{"formula": "In6Ag7", "sg": "R-3m", "case": "Va_In^{0} center (8-fold site), 26-site supercell", "xc": "DFT-LDA", "average DOS within approximately ±0.4 eV of the Fermi level [states/eV per atom]": 0.354}
{"formula": "Rh4La2MgSi3", "sg": "P-4m2", "xc": "HSE", "average DOS within approximately ±0.4 eV of the Fermi level [states/eV per atom]": 0.461}